First-principles data

At the PBEsol level, Ge2STe in Cm, #8 (remark: without LO-TO splitting) shows a highest zone-center phonon of 209 cm⁻¹.